## ordered Sn0.0625Ge0.1875Si0.75 in Cm, (100) plane strained biaxially by +2.4%, remaining dimensions unchanged
PBEsol results
remark: doubtful
E(ε) − E(0): 14.69 meV per atom

## 3R beta-indium(III) selenide, biaxial ε∥ = -1.5%, (0001) plane
PBE+D3(BJ) results
E(ε) − E(0): 4.270 meV per atom
mean biaxial stress (tension positive): -1.759 GPa